Task: estimate the r2SCAN result for the (101) surface plane of BaRhN [P4_2/mmc, no. 131] (terminated by Rh over Ba).
Answer: work function 3.0 eV

Task: estimate the r2SCAN result for the (113) surface plane of W3Al8 [C2/m, no. 12] (terminated by W over WAl8).
Answer: work function 4.5 eV

Task: estimate the r2SCAN result for the (100) surface plane of petříčekite (CuSe2) (terminated by Se over Cu).
Answer: work function 5.2 eV

Q: What does r2SCAN give for the (100) surface plane of CaFePN [P4/nmm, no. 129] (terminated by CaFePN over CaFePN)?
A: The work function is 3.3 eV.

Q: What does r2SCAN+rVV10 give for the (001) surface plane of HgAs2 [C2/m, no. 12] (terminated by As over Hg)?
A: The work function is 4.4 eV.

Task: estimate the r2SCAN result for the (10-11) surface of TaMn2 [P63/mmc] (ending in Ta over TaMn).
Answer: work function 4.2 eV

Q: What does r2SCAN+rVV10 give for the (100) surface plane of Ba4InP4 [P4_2/nmc, no. 137] (terminated by Ba (out of BaP) over P (out of BaP) and Ba2InP2)?
A: The work function is 3.2 eV.

Task: estimate the r2SCAN result for the (010) surface of La2NiIrZn4 [Amm2] (ending in La2NiIrZn4 over La2NiIrZn4).
Answer: work function 3.4 eV

Q: What does r2SCAN give for the (111) surface plane of cubic Laves phase TaCo2 (terminated by 3 Co over Ta)?
A: The work function is 5.0 eV.

Task: estimate the r2SCAN result for the (001) surface plane of Y3Ni2Ge3 [Cmcm, no. 63] (terminated by Y over Ni).
Answer: work function 2.8 eV

Task: estimate the r2SCAN result for the (100) surface plane of inverse perovskite Sc3AlC (terminated by ScAl over Sc2C).
Answer: work function 3.3 eV

Task: estimate the r2SCAN result for the (10-10) surface plane of LaRh3Ga2 [P6/mmm, no. 191] (terminated by Ga over 2 Rh).
Answer: work function 4.5 eV

Q: What does r2SCAN give for the (10-11) surface plane of Y4PdAg2Ga [R-3m, no. 166] (terminated by a half-occupied layer of Pd over Y)?
A: The work function is 3.1 eV.

Task: estimate the r2SCAN result for the (0001) surface plane of ScIr3B4 [P6_3/m, no. 176] (terminated by B over ScIr3B3).
Answer: work function 5.0 eV

Task: estimate the r2SCAN+rVV10 result for the (010) surface plane of Ge5Te6 [C2/m, no. 12] (terminated by a half-occupied layer of GeTe2 over Ge).
Answer: work function 4.9 eV

Task: estimate the r2SCAN result for the (0001) surface plane of Ti2GaC MAX phase (terminated by Ga over Ti).
Answer: work function 4.5 eV